Computed values

We ran harmonic transition-state theory on rev-vdW-DF2 on chlorine loss from adsorbed SiCl2OH (SiCl2OH* → SiClOH* + Cl*) on the Mo/Si-terminated (110) slab of tetragonal MoSi2 (remark: this method missed its lab check on barriers; the saddle is mainly another motion than the bond's breaking) and found that its lg(k_fwd/s⁻¹) at 200 °C is 11.7, its lg(k_fwd/s⁻¹) at 300 °C is 11.8, its lg(k_fwd/s⁻¹) at 400 °C is 11.9 and its log10 of the site-normalized backward rate constant in s⁻¹ at unit coverages, 300 °C is 10.8.

We ran PBEsol on Mg at an interstitial site (Mg_i) in carbon in Fd-3m (q = +2) (remark: from a small supercell, whose images affect the defect strongly) and found that its direction-independent on-site spring constant k of magnesium is 57.9 eV/Å².

We ran LAK on r2SCAN geometries on silicon-doped GaAs (F-43m) with a dopant concentration of 3.4×10²⁰ atoms/cm³ (1.56% of the arsenic replaced) (periodically doped with neutral impurities, r2SCAN cell parameters from before doping, excluding SOC) (remark: not checked against measurements) and found that its zone-folding-corrected Fermi velocity ratio v_F(doped)/v_F(undoped band) is 0.98, its spectral weight retained by the unfolded band at E_F is 92 %, its Si character of the band at the Fermi surface is 3.2 % and its host band weight on the substitution site before doping (at the Fermi surface) is 1.1 %.

When an In atom (with a share of the trapped electrons; neighbours O at 2.16, 2.23, 2.33 and 2.64 Å; nearest metal In at 3.03 Å; 3.27 Å from the defect) at an O vacancy holding one H (charge -1; as H on metal; the missing O was bonded to 2 In and 1 Ga; nearest metals Ga at 2.0 Å, In at 2.7 Å, In at 3.0 Å, In at 3.1 Å and In at 3.4 Å) in a-In–Ga–Zn–O with cation ratio In:Ga:Zn = 10:1:1 is calculated with LAK on r2SCAN geometries (remark: such values missed their lab check, which had only other elements; a learned potential made the glass; it may ionize in a larger cell; metals trap two of the electrons, and in HSE06 such forms are almost never as stable as charge +1; includes a lasting rearrangement of the glass), the ¹¹⁵In nuclear quadrupole coupling constant (C_Q) is -192 MHz and the electric field gradient asymmetry parameter is 0.34.

We ran r2SCAN+rVV10 on thiophene adsorbed on bare Ge(100), with buckled dimers (p(2×2)) (molecular adsorption, coverage 0.78 nm⁻²) and found that its net atoms-in-molecules (Bader) charge on the adsorbate is -0.56 e and its adsorbate-induced shift of the vacuum level is -0.29 eV.

When ZrO2:(Sc,V) in the polar Pca2₁ phase, on 6.25% and 6.25% of cation sites respectively (zero stress, one Zr28Sc2V2O64 special quasirandom structure (SQS)) is calculated with r2SCAN+rVV10, the effective coordination number of oxygen is 3.1 and the average bond length of O is 2.101 Å.

When the dication [CeF(H2O)7]²⁺ in water (distorted dodecahedral, doublet) is calculated with B3LYP-D4/C-PCM with no outer waters, the highest harmonic vibrational frequency is 3841 cm^-1.

When one HF molecule in hydrogenated amorphous silicon carbonitride (SiCN:H) with 39% H (modelled as Si36N22C28H54) (at one cell's lowest site, centred 1.76 Å from the nearest atom of the undisturbed glass, closest contact H to N 1.41 Å) is calculated with rev-vdW-DF2 on r2SCAN+rVV10 geometries (remark: not checked against measurements; the glass is a bond-switching model; for the intact gas, which may also react with the glass), the binding energy of the dissolved species in the host (free gas as zero, negative if bound) is -0.75 eV.

We ran r2SCAN on Pca2₁ ZrO2 with 3.12% Sr on cation sites, compensated by vacancies on 1.56% of O sites ((001) thin film, in-plane biaxial strain +2%, one Zr31SrO63 quasirandom supercell, homogeneous ferroelectric switching along the polar/spacer layer-exchange path) (remark: not checked against measurements) and found that its ferroelectric switching barrier is 14.7 meV per formula unit, its ΔE between final and initial polarization states, E_final − E_initial, with dopants kept on their original sites is 11.9 meV per formula unit and its P_s along c (ΔP/2) is 38.1 μC cm⁻².

When an O atom (neighbours Ga at 1.90 Å (which has 4 O), Ga at 1.93 Å (5 O), Ga at 1.94 Å (5 O), Ga at 2.31 Å (4 O); 2.61 Å from the defect) at interstitial H (charge -1; as H on metal; nearest metals Ga at 1.6 Å, Zn at 1.7 Å, Ga at 2.5 Å, Ga at 3.0 Å and In at 3.0 Å) in amorphous In-Ga-Zn oxide (In:Ga:Zn = 2:3:1) is calculated with HSE06 ΔSCF on r2SCAN geometries (remark: not checked against measurements; a learned potential made the glass; usually not the lowest form at this charge; includes a lasting rearrangement of the glass; without the cell's charged background, about 0.2 eV higher per unit of positive charge), the core-electron binding energy shift ΔCEBE of O 1s from the O mean in the defect-free film is 0.18 eV.

When rupture of the silicon–oxygen bond of the low-k organosilicate model compound Si(CH3)3-OSiH3 by the F⁻ anion in an aqueous medium (microsolvated by 3 extra waters, 1 mol/L etchant, associative route) is calculated with r2SCAN-D4/SMD//B3LYP-D4 (remark: this method missed its lab check), the ΔG‡ at 25 °C (maximum rise in G from the reactants or any prior minimum) is 87.7 kJ mol⁻¹ and the decadic logarithm of the Eyring–Polanyi rate per bond in s⁻¹ at 25 °C with etchant at 1 mol dm⁻³ is -2.6.

We ran r2SCAN+rVV10 on the reaction Si-O + H2O → Si-OH + H-O of one molecule with one Si-O bond in a-SiOCN (11 at.% H, Si40O40N18C10H14 supercell) (TS, one typical site with d(Si–O) = 1.62 Å and ∠Si–O–Si = 120° before reaction, attacked Si bound to 3 O + 1 N, leaving O to 2 Si) (remark: the glass is a bond-switching model; the attacked bond doesn't fully break) and found that its Bader charge on Si at the site of attack is 3.22 e, its leaving O Bader charge is -1.57 e, its Bader effective charge of the O atom originating from the molecule is -1.35 e and its Bader charge of the transferred hydrogen is 0.67 e.

When the C-H pair (interstitial C and interstitial H) in Ir in Fm-3m (108-site supercell) is calculated with r2SCAN (remark: not checked against measurements), the E_bind for the most energetically favourable geometry found (positive if bound) is -0.019 eV.

When wurtzite AlN with Zn on 8.33% of the cation sites and Zr on 8.33% of the cation sites (stress-free, one quasi-random Al40Zn4Zr4N48 cell) is calculated with r2SCAN+rVV10, the V/N_cation is 21.74 Å³, the c/a lattice parameter ratio is 1.584 and the mean wurtzite internal parameter u is 0.3852.

We ran r2SCAN + Boltzmann transport with electron-phonon scattering on B20 rhodium germanide (remark: this method missed its lab check on Hall coefficients for a constant mean free path) and found that its ordinary Hall coefficient for ω_cτ ≪ 1 at 295 K (R_H < 0 for electrons) is -9.72 ×10⁻¹⁰ m³/C and its phonon-limited Hall mobility μ_H at 295 K is 17 cm²/Vs.

We ran RPBE on rescaled r2SCAN geometries (VASP) on Sc on Au's site at the intrinsic stacking fault on (111) in Au in Fm-3m (remark: not checked against measurements) and found that its E_seg at the site nearest the fault plane, negative for binding is 0.015 eV and its segregation energy at the lowest-energy site near the fault (negative = bound) is -0.006 eV.